Relaxed structures from a DFT study of N on O's site next to N on O's site in HfO2 (P21/c)

They can include metastable forms and reference structures, such as a clean host or a free molecule. Learned potentials proposed many of the starting structures, and made any amorphous part.

A periodic cell (Hf48N2O94), relaxed in HSE06:
144
Lattice="-4.2489 10.3633 -5.2169 4.2489 10.3633 5.2169 11.0918 -5.1816 -5.2374" pbc="T T T"
Hf 7.818 5.435 -8.769
O 6.183 6.546 -7.882
O 6.652 3.857 -7.695
O 6.649 9.037 -7.711
O 8.473 0.84 -7.027
O 3.36 6.058 -7.025
O 8.458 11.215 -7.045
O 8.521 6.058 -6.887
Hf 5.082 4.971 -6.733
Hf 5.084 10.144 -6.743
Hf 7.303 2.371 -6.323
Hf 2.192 7.557 -6.303
Hf 7.306 7.586 -6.268
O 9.047 -1.798 -6.047
O 9.038 3.427 -6.046
O 3.904 3.468 -6.022
O 3.916 8.629 -6.029
O -1.182 8.658 -6.022
O 9.034 8.664 -6.035
O 10.871 11.749 -5.381
N 10.992 -4.398 -5.334
O 10.856 1.186 -5.345
O 5.738 1.254 -5.348
O 0.618 6.438 -5.331
O 5.734 6.435 -5.311
O 10.861 6.455 -5.339
O 0.632 11.615 -5.335
O 5.724 11.616 -5.34
O 6.218 3.922 -5.108
O 1.119 9.109 -5.109
O 6.217 9.117 -5.111
O 8.043 1.709 -4.423
O 2.921 6.905 -4.402
O 8.021 6.961 -4.365
O 2.927 12.098 -4.414
O 8.038 12.126 -4.431
O -2.148 12.119 -4.347
Hf 9.756 2.789 -4.151
Hf 9.753 13.269 -4.184
Hf 9.731 -2.417 -4.105
Hf 4.653 2.803 -4.144
Hf -0.439 7.99 -4.125
Hf 4.649 7.985 -4.13
Hf 9.764 8.021 -4.147
Hf -0.441 13.176 -4.123
Hf 4.647 13.174 -4.143
Hf 11.946 5.413 -3.751
Hf 6.871 0.207 -3.711
Hf 11.978 0.173 -3.711
Hf 1.754 5.38 -3.69
Hf 6.869 5.4 -3.699
Hf 1.763 10.58 -3.695
Hf 6.879 10.604 -3.711
Hf 11.991 10.627 -3.719
Hf 6.85 15.759 -3.701
O 8.591 -0.902 -3.427
O 3.478 4.304 -3.42
O 8.591 4.314 -3.446
O -1.583 9.498 -3.364
O 3.493 9.519 -3.438
O 8.605 9.537 -3.441
O 3.481 14.691 -3.423
O 8.562 14.687 -3.399
O 10.425 11.731 -2.759
O 5.314 1.327 -2.738
O 10.407 1.322 -2.743
O 0.187 6.505 -2.719
O 5.296 6.513 -2.72
O 10.38 6.529 -2.744
O 0.206 11.699 -2.709
O 5.306 11.706 -2.733
O 5.297 16.884 -2.729
O 5.795 -1.34 -2.511
O 0.667 3.813 -2.481
O 5.785 3.838 -2.507
O 10.886 3.845 -2.532
O 0.712 9.015 -2.496
O 5.795 9.031 -2.52
O 10.905 9.039 -2.521
O 0.685 14.223 -2.498
O 5.778 14.217 -2.502
O 12.675 6.047 -1.877
O 2.53 0.857 -1.842
O 7.611 0.853 -1.817
O 2.486 6.007 -1.799
O 7.599 6.025 -1.802
O 2.501 11.23 -1.794
O 7.614 11.24 -1.82
O 2.501 16.447 -1.814
Hf 9.337 10.164 -1.551
Hf 4.242 -0.215 -1.54
Hf -0.899 4.917 -1.521
Hf 4.213 4.94 -1.529
Hf 9.329 4.965 -1.546
Hf -0.854 10.131 -1.49
Hf 4.223 10.144 -1.541
Hf 4.22 15.338 -1.53
Hf -0.886 15.371 -1.529
Hf 1.339 2.274 -1.056
Hf 6.445 2.371 -1.097
Hf 11.532 2.368 -1.117
Hf 1.328 7.524 -1.094
Hf 6.443 7.559 -1.11
Hf 11.531 7.554 -1.115
Hf 6.438 12.742 -1.096
Hf 1.336 12.755 -1.089
Hf 1.36 17.963 -1.134
O 13.24 3.425 -0.893
O 3.071 8.583 -0.876
O 3.054 3.417 -0.809
O 8.164 3.446 -0.826
O 8.171 8.639 -0.839
O 3.049 13.835 -0.818
O 4.875 6.428 -0.129
O 9.974 6.435 -0.131
O 4.873 11.623 -0.132
O 0.22 3.795 0.141
O 5.367 3.928 0.1
O 10.46 3.929 0.094
O 0.231 9.089 0.099
O 5.358 9.109 0.071
O 10.474 9.106 0.09
O 5.354 14.29 0.108
O 0.235 14.358 0.104
N 0.104 19.937 0.091
O 2.058 6.881 0.794
O 7.176 6.915 0.788
O 12.274 6.886 0.781
O 2.054 12.118 0.806
O 7.187 12.077 0.781
O 2.045 17.342 0.807
Hf 3.786 7.958 1.027
Hf 8.9 7.987 1.062
Hf 3.789 13.173 1.083
Hf 6.008 5.401 1.504
Hf 6.01 10.573 1.492
O 2.571 9.486 1.646
O 2.633 4.33 1.805
O 7.732 9.486 1.785
O 2.619 14.703 1.787
O 4.442 6.507 2.471
O 4.44 11.688 2.454
O 4.909 8.998 2.641
Hf 3.274 10.108 3.528

A periodic cell (Hf48N2O94, charge -2), relaxed in HSE06:
144
Lattice="-4.2489 10.3633 -5.2169 4.2489 10.3633 5.2169 11.0918 -5.1816 -5.2374" pbc="T T T"
Hf 7.68 5.392 -9.006
O 6.14 6.51 -7.903
O 6.63 3.849 -7.694
O 6.669 9.017 -7.741
O 8.487 0.886 -7.05
O 3.349 6.044 -7.023
O 8.484 6.064 -7.042
O 8.482 11.234 -7.047
Hf 5.086 10.135 -6.778
Hf 5.084 4.968 -6.749
Hf 7.298 2.377 -6.326
Hf 7.306 7.542 -6.327
Hf 2.187 7.554 -6.31
O 8.993 -1.684 -6.034
O 3.903 3.462 -6.021
O 9.014 3.471 -6.036
O -1.174 8.619 -6.045
O 3.91 8.635 -6.034
O 9.022 8.643 -6.033
O 10.841 1.282 -5.358
O 10.853 6.436 -5.352
O 5.72 11.616 -5.351
N 10.846 -3.878 -5.34
O 5.736 1.262 -5.35
O 0.637 6.427 -5.338
O 5.733 6.436 -5.322
O 0.638 11.614 -5.342
O 10.84 11.564 -5.338
O 6.211 3.927 -5.102
O 1.115 9.105 -5.109
O 6.219 9.106 -5.126
O 8.041 12.062 -4.451
O 8.043 1.73 -4.43
O 2.936 6.902 -4.418
O 8.044 6.898 -4.425
O -2.111 12.05 -4.428
O 2.934 12.086 -4.42
Hf 9.812 -2.434 -4.186
Hf 9.767 2.813 -4.155
Hf 9.77 7.979 -4.15
Hf 9.798 13.201 -4.171
Hf 4.65 2.803 -4.139
Hf -0.473 7.994 -4.14
Hf 4.656 7.988 -4.146
Hf -0.467 13.172 -4.143
Hf 4.653 13.169 -4.147
Hf 6.891 0.208 -3.707
Hf 11.985 0.22 -3.72
Hf 1.755 5.394 -3.696
Hf 6.866 5.398 -3.7
Hf 12.007 5.389 -3.696
Hf 1.756 10.577 -3.701
Hf 6.879 10.584 -3.724
Hf 11.986 10.579 -3.72
Hf 6.876 15.761 -3.704
O 8.596 -0.853 -3.428
O 3.475 4.309 -3.414
O 8.579 4.311 -3.426
O -1.616 9.494 -3.422
O 3.481 9.496 -3.428
O 8.59 9.485 -3.427
O 3.477 14.676 -3.429
O 8.573 14.673 -3.408
O 5.314 1.337 -2.734
O 10.418 1.331 -2.748
O 0.196 6.521 -2.726
O 5.304 6.521 -2.725
O 10.405 6.511 -2.742
O 0.209 11.701 -2.722
O 5.31 11.695 -2.742
O 10.429 11.694 -2.736
O 5.3 16.881 -2.734
O 5.792 -1.337 -2.506
O 5.781 3.849 -2.498
O 10.882 3.843 -2.519
O 0.663 3.851 -2.504
O 0.687 9.033 -2.499
O 5.788 9.024 -2.516
O 10.896 9.023 -2.514
O 0.674 14.213 -2.492
O 5.778 14.207 -2.507
O 2.519 0.871 -1.832
O 7.615 0.868 -1.811
O 7.611 6.048 -1.813
O 2.502 6.059 -1.813
O 12.708 6.05 -1.818
O 2.513 11.233 -1.815
O 7.616 11.235 -1.827
O 2.496 16.397 -1.812
Hf 4.216 -0.217 -1.536
Hf -0.895 4.965 -1.52
Hf 4.213 4.96 -1.516
Hf 9.336 4.967 -1.54
Hf 4.226 10.146 -1.54
Hf -0.915 10.155 -1.544
Hf 9.337 10.15 -1.545
Hf -0.893 15.324 -1.521
Hf 4.201 15.336 -1.533
Hf 1.293 2.343 -1.07
Hf 6.439 2.375 -1.094
Hf 11.559 2.372 -1.097
Hf 1.322 7.565 -1.09
Hf 6.436 7.557 -1.094
Hf 11.565 7.551 -1.1
Hf 1.325 12.732 -1.086
Hf 6.442 12.741 -1.101
Hf 1.28 17.978 -1.054
O 3.051 3.482 -0.79
O 8.158 3.458 -0.821
O 13.203 3.494 -0.812
O 3.048 8.646 -0.815
O 8.156 8.642 -0.823
O 3.049 13.815 -0.81
O 4.873 6.438 -0.114
O 9.977 6.439 -0.131
O 4.881 11.617 -0.139
O 5.372 3.928 0.111
O 10.454 3.93 0.101
O 0.252 3.98 0.098
O 0.239 9.108 0.112
O 5.359 9.108 0.082
O 10.455 9.117 0.097
O 0.251 14.262 0.117
O 5.356 14.282 0.109
N 0.246 19.422 0.099
O 2.07 6.901 0.792
O 7.182 6.909 0.793
O 12.266 6.925 0.805
O 2.077 12.074 0.796
O 7.189 12.082 0.781
O 2.099 17.228 0.793
Hf 3.786 8.002 1.086
Hf 8.905 7.99 1.07
Hf 3.794 13.167 1.085
Hf 6.006 5.41 1.537
Hf 6.008 10.576 1.509
O 2.61 4.31 1.807
O 2.608 9.48 1.802
O 7.743 9.5 1.782
O 2.605 14.658 1.81
O 4.423 6.527 2.501
O 4.462 11.695 2.454
O 4.952 9.034 2.663
Hf 3.412 10.152 3.765
